compound & symmetry & functional & result \\
\hline
monoclinic SnSe$_{5}$ & #12 & AFQMC on cohesion (with the RPA's size correction) & AFQMC cohesive energy 2.81 eV atom⁻¹; relative correlation contribution to the cohesive energy 84 % \\
Ca2RuO5 & P21/c & r2SCAN & formation enthalpy -2.21 eV atom⁻¹ \\
monoclinic FeIn$_{2}$SiSe$_{6}$ & #5 & r2SCAN+rVV10 & max. atomic moment 3.31 μ_B; net magnetization 0.00 T; energy advantage of parallel spin alignment over the best alternative arrangement -7 meV per magnetic atom \\
tetragonal BeGa$_{2}$SiP$_{4}$ & #82 & r2SCAN+rVV10 & average volume per atom 18.2 Å3/atom \\